Simulation summary

crystal  symmetry  functional  formation energy [eV/atom]
U2CeTl2S6  C2/m, monoclinic  r2SCAN+rVV10  -1.55
GdTl3P2S8  P2_1, monoclinic  r2SCAN+rVV10  -0.84